DFT results

α-platinic oxide (space group P-3m1) by r²SCAN → density 10.47 g/cm³, energy above competing phases 55 meV/atom, cohesive energy 4.36 eV/atom [observed: density = 10.2 g/cm³]
tetragonal CuInSiS4 (space group I-4) by r²SCAN → density 3.64 g/cm³, energy above competing phases -7 meV/atom, cohesive energy 3.95 eV/atom
Ag2Be3O4 (space group R-3m) by r²SCAN → density 5.74 g/cm³, energy above competing phases 200 meV/atom, cohesive energy 5.00 eV/atom
monoclinic AuTi15O32 (space group C2/m) by r²SCANh → density 4.74 g/cm³, energy above competing phases 49 meV/atom
cubic Pt4Ge3 (space group I-43d) by r²SCAN → density 13.03 g/cm³, cohesive energy 5.21 eV/atom, states at Fermi level 0.243 per eV per atom
CsTi3O6 (space group C2/m) by r²SCAN → density 4.20 g/cm³, energy above competing phases -15 meV/atom, cohesive energy 6.31 eV/atom, states at Fermi level 0.36 per eV per atom
monoclinic In2Ga3AlAs6 (space group Pc) by r²SCAN+rVV10 → density 5.22 g/cm³, energy above competing phases 10 meV/atom, cohesive energy 3.47 eV/atom
tetragonal TaWCoPb (space group P4/nmm) by r²SCAN → density 14.00 g/cm³, energy above competing phases 117 meV/atom, cohesive energy 5.86 eV/atom, states at Fermi level 0.41 per eV per atom